First-principles data

| Crystal | Space group | System | Functional | Remark | Result |
|---|---|---|---|---|---|
| Cu2O(100) with a bridging OH density of 5.6 nm⁻², as a model of the native oxide on Cu | - | bis(ethylcyclopentadienyl)ruthenium adsorbed on a full inhibitor layer of ethanol (bound by EtOH + OH* → C2H5O* + H2O; 5.6 per nm²), less one molecule per cell,, 1.43 nm² cell | rev-vdW-DF2//r2SCAN+rVV10 | not checked against measurements | molecular ΔE_ads (negative for binding) -0.58 eV |
| 4H-SiC | P63mc, No. 186 | pair made of a vacancy on the C sublattice and As incorporated on the Si sublattice, 4H polytype, charge +2, spin 1/2, on the hexagonal site of C and the hexagonal site of Si, about C3v symmetry, nucleus: Si with 3 C at 1.84 to 1.85 Å, 3.18 Å from the atom with the most spin, mean of 3 alike | HSE06 | - | atomic spin population (Voronoi partitioning) 0.118 electrons; Ns↑ − Ns↓ in the atom's PAW sphere 0.006 electrons; net p-electron spin within the atom's projector augmented-wave sphere 0.035 electrons; d contribution to the site's PAW-sphere spin magnetisation 0.003 electrons |
| pristine (111) facet of Cu | - | ordered monolayer of the thiol C11H22S (R-SH → RS* + ½ H2, R = undec-10-enyl), 4.55 molecules per nm², 1 per cell | BEEF-vdW on rev-vdW-DF2 geometries | not checked against measurements; without the metal adatoms that real thiolates bind | reaction energy per molecule relative to the uncoated surface and gas-phase molecules (negative = favorable) -1.38 eV |
| the aqueous cleavage of the Si-H bond of SiH(GeH3)F-H (a cluster model of SiGe) by OH⁻ | - | 3 further explicit waters, etchant at 1 mol/L, an alternative to the lowest path found, associative path | ωB97M-V/SMD//B3LYP-D4 | this method missed its lab check; rough, as a constrained structure stands in for a saddle | activation free energy at 25 °C (largest rise from the reactants or any earlier minimum) 61.9 kJ mol⁻¹ |
| SiMe3(NEt2) adsorbed on amorphous HfO2 with 6.7 OH per nm² | - | coverage 0.84 per nm², intact | HSE06-D3//r2SCAN+rVV10 | not checked against measurements; one small patch, and a learned potential made the glass | electronic adsorption energy ΔE_ads, exothermic negative -1.24 eV |
| an isolated pair of neutral P and Xe atoms | - | lowest electronic state found, classical scattering by the repulsive part of the potential, by centre-of-mass energy | scalar-relativistic MP2 | not checked against measurements | cross section for momentum transfer at an energy of 100 eV 4.73 Å²; cross section for momentum transfer at an energy of 300 eV 2.72 Å²; cross section for momentum transfer at an energy of 1000 eV 1.34 Å² |
| the reaction Mo(N(CH3)2)2(NH)* → Mo(N(CH3)2)2* + NH* on Mo/N-terminated β-Mo2N(001) | - | - | RPBE//rev-vdW-DF2 | this method puts whole depositions too far uphill | reaction energy with each species adsorbed separately -0.23 eV |
| gaseous NiCpF⁺ | - | doublet, cation of: (cyclopentadienyl)fluoronickel | ωB97X-D3(BJ) | - | smallest nickel–carbon internuclear separation (central atom to ligand) 2.082 angstrom; maximum Ni–C distance (central atom to ligand) 2.157 angstrom; distance between the nickel and fluorine atoms 1.707 angstrom; Cp(centroid)–Ni–F angle 148 degrees |
| intermetallic In5Bi3 | I4/mcm, No. 140 | r2SCAN structure | HSE06 + Boltzmann transport with a constant relaxation time | the same calculation in r2SCAN missed its lab check on Hall coefficients for a constant mean free path; without dispersion, so weakly bound layers or chains may lie too far apart; a component's sign depends on the scattering that is assumed; may not be converged | ordinary Hall coefficient R0 at 295 K in a weak field parallel to a (negative for electron-like carriers) -4.70 ×10⁻¹⁰ m³/C; ordinary part of the weak-field Hall coefficient at 295 K for H//c (RH < 0 if electron-like) -0.152 ×10⁻¹⁰ m³/C; ordinary RH at 295 K (low-field limit, directional average, negative if electron-like) -3.19 ×10⁻¹⁰ m³/C |
| alpha-quartz SiO2 | - | pair made of a vacancy on the O sublattice and Sn incorporated on the Si sublattice, charge +1, spin 1/2, about C1 symmetry | PBEsol on HSE06 geometries | this charge is never the stable one | total spin population on the O atoms 0.41 electrons; total spin population on the Si atoms 0.02 electrons; total spin population on the Sn atoms 0.57 electrons |
| fluorinated (-111)-oriented slab of monoclinic ZrO2 with 18.0 × 10¹⁴ fluorine atoms per cm² | - | reaction Zr(acac)3* + F* → Zr vacancy + ZrF(acac)3(g) at a top Zr atom (originally bonded to already come out onto the surface, 6.4 Å from its site, and has 6 F), in a rebuilt form of the surface, 1.33 nm² cell | r2SCAN+rVV10 | not checked against measurements; includes a rearrangement of the surface; the surface has many rebuilt forms, and lower ones may exist; the surface is metastable, as it has a lower form | desorption energy of the volatile etch product 3.89 eV |
| amorphous InGaZnO4 of low density (4.75 g/cm³) | - | O atom (bonded to 2 Ga and 2 Zn; 2.84 Å from the defect) at an O vacancy (charge 0; the missing O was bonded to 1 In, 1 Ga and 1 Zn; nearest metals In at 1.7 Å, Ga at 1.7 Å, Zn at 2.4 Å, Ga at 3.0 Å and Zn at 3.7 Å) | LAK on r2SCAN geometries | such values missed their lab check; a learned potential made the glass | ¹⁷O NMR quadrupolar coupling parameter C_Q 2.80 MHz |
| the reaction Al(CH3CH(CH2)CH3)3F* → Al(CH3CH(CH2)CH3)2F* + CH3CH(CH2)CH3* on Al/Rh-terminated RhAl(110) | - | - | rev-vdW-DF2 | this method missed its lab check | Ea from the adsorbed reactant 0.67 eV |
| a-Al2O3 slab with 7.2 surface OH per nm² | - | reaction GaMe3 → GaMe2* + Me* (GaMe3 = trimethylgallium), 1.11 nm² cell | r2SCAN+rVV10 | one patch of a glass that a learned potential made; other bonds change too; the slab has a lower form | interatomic distance across the newly formed Ga–O bond in the relaxed product 1.96 angstrom; interatomic distance across the newly formed C–Al bond in the relaxed product 2.00 angstrom |
| Si(OSiH3)F2–OSiH3 + H3O⁺(aq) (Si–O acid hydrolysis, SiO2 cluster model) | - | 3 further explicit waters, etchant at 1 mol/L, associative path | PBE0-D3(BJ)/SMD//B3LYP-D4 | this method missed its lab check; the change with temperature is unreliable; probably too high, as the hydronium must stay beside the bond | log10(k_Eyring/s⁻¹) per bond at 80 °C with 1 mol/L etchant -0.9; log10(k_Eyring/s⁻¹) per bond at 160 °C with 1 mol/L etchant -0.4 |
| the gas-phase reaction As(NMe2) → As + NMe2 | - | - | ωB97M-V//PBE0-D3(BJ) | not checked against measurements; spin-contaminated; a ground state's spin is unsure | BDE at 298 K 214.1 kJ mol⁻¹; ΔG (298 K, 1 bar) 172 kJ mol⁻¹; ΔG (500 K, 1 bar) 144 kJ mol⁻¹; ΔG (700 K, 1 bar) 116 kJ mol⁻¹ |
| a-SiO2 between two W(110) contacts (1.8 extra O/nm²) | - | Si atom (bonded to 2 O at 1.68 to 1.70 Å, 1 Si at 2.39 Å and 2 W at 2.52 to 2.74 Å; 2.0 Å into the amorphous SiO2 from the electrode's outer plane) in a stack | PBEsol ΔSCF on r2SCAN geometries | atoms' shifts narrowly missed their lab check; one small model of the interface; the stack has a lower, rebuilt form; the shift's zero is unsure by a few tenths of an eV; the frozen core made Si's shifts 12% too large in test molecules | Si 2p BE shift (reference: mean peak position in amorphous SiO2, 3–5.5 Å from the metal) -2.05 eV; initial-state shift of the silicon 2p binding energy from its average in the amorphous SiO2 at distances of 3 to 5.5 Å from the metal -0.69 eV; final-state screening component of the Si 2p XPS shift relative to the mean line 3–5.5 Å into the amorphous SiO2 from the metal -1.36 eV |
| initially bare InP(110) surface at HBr coverage of 6.1 nm⁻² | - | removal of one surface atom as InBr3(g), 1.47 nm² cell | RPBE//r2SCAN+rVV10 | not checked against measurements; a rebuilt layer, which a real surface needn't reach; an upper bound | minimum removal energy over the sites sampled, any ligands coming from the surface 0.45 eV |
| pristine tungsten (110) substrate | - | Cl atom (in ClMoO2; bonded to Mo, and to W of the surface) of reacted MoO2Cl2 (split into ClMoO2 (on W) and Cl (on W)), coverage 0.88 per nm² | r2SCAN on r2SCAN+rVV10 geometries | other products may be lower | Q_Bader of Cl (ground state) -0.62 e; net Bader charge of the core-ionized chlorine atom, core-hole charge included -0.06 e; Bader electrons gained by the adsorbate upon core-hole creation (overestimates the charge transfer) 0.64 |
| rhodium interstitial in hydrogenated SiCN glass, 39 at.% hydrogen | - | Fermi level at mid-gap | PBEsol on r2SCAN geometries | not checked against measurements; the glass is a bond-switching model; no lower charge was tried | energetically favoured charge state -1 e |
| α-PbO2-structured TiO2 with 1 La_Ti and 1 Sb_Ti substitutions in 8 formula units | - | lowest arrangement found, stress-free, space group C2 | HSE06 on r2SCAN+rVV10 geometries | not checked against measurements; the α-PbO2-type cell is partly reconstructed; the α-PbO2-type cell's phonons weren't tested | computed E_gap 4.01 eV |
| MgO (magnesium oxide) | Fm-3m, No. 225 | knocked-on magnesium atom, bonded to 6 O, 184-atom cell at 0 K, kicked along [0.39 -0.47 -1], 32° from pointing at a bonded neighbour, on a line that passes 1.1 Å from the O atom 1.8 Å ahead | r2SCAN molecular dynamics | - | largest single-atom E_kin excluding the struck atom, following a recoil of 11.9 eV 2.3 eV; largest single-atom E_kin excluding the struck atom, following a recoil of 14.3 eV 2.7 eV; largest single-atom E_kin excluding the struck atom, following a recoil of 17.2 eV 3.3 eV; largest single-atom E_kin excluding the struck atom, following a recoil of 20.6 eV 3.9 eV; largest single-atom E_kin excluding the struck atom, following a recoil of 24.8 eV 4.5 eV; largest single-atom E_kin excluding the struck atom, following a recoil of 29.7 eV 5.2 eV |
| zinc-blende AlP | F-43m | F on P's site, neutral, F relaxed off the site, like an interstitial beside a vacancy, 1e20 defects/cm³, 300 K, relaxation-time approximation | r2SCAN + T-matrix and Boltzmann transport | this method missed its lab check | frequency below which phonons contribute 50% of κL 2.1 THz; MFP at the 50% point of the phonon thermal conductivity accumulation function 300 nm |
| dissociation of adsorbed CH3CH2CH2C into adsorbed CH3CH2CHC and H on Ru(10-15) | - | - | RPBE//rev-vdW-DF2 | - | Ea from the adsorbed reactant 0.46 eV |